Calculated properties

CoMn2Si3 (Cmmm, orthorhombic), uniaxial strain ∥ [100]: +4.5% by DFT-PBEsol → D(E) averaged from about 0.4 eV below to about 0.4 eV above EF 0.649 states/eV per atom, largest on-site spin moment 1.596 μB, uniaxial tensile stress (negative in compression) 10.36 GPa
Au3RuF7 (Imm2) by TASK → D(E) averaged from about 0.4 eV below to about 0.4 eV above EF 0.363 states/eV per atom, spin polarization around the Fermi energy -34.11 %, largest on-site spin moment 1.982 μB
Cu3Te6BrCl2 (P1) by DFT-HSE06 → D(E) averaged from about 0.4 eV below to about 0.4 eV above EF 0.197 states/eV per atom
La3Ni2S6 (I4/mmm, tetragonal), under biaxial strain of -2.4% in the (001) plane by DFT (LDA) → D(E) averaged from about 0.4 eV below to about 0.4 eV above EF 0.580 states/eV per atom
Ca3PdPt2Sr (R3m, rhombohedral), ordering with R3m symmetry, 25% of pairs unlike by OFR2 → D(E) averaged from about 0.4 eV below to about 0.4 eV above EF 0.333 states/eV per atom
AgCo3Pd2Sb6 (R-3, rhombohedral) by AM05 → D(E) averaged from about 0.4 eV below to about 0.4 eV above EF 0.646 states/eV per atom
BaRhSi (P2_13, cubic), under biaxial strain of -3% in the (110) plane by rMS-RPBEl → D(E) averaged from about 0.4 eV below to about 0.4 eV above EF 0.653 states/eV per atom
As3Hg2Sr2 (C2/m, monoclinic) by DFT-r2SCAN → D(E) averaged from about 0.4 eV below to about 0.4 eV above EF 0.064 states/eV per atom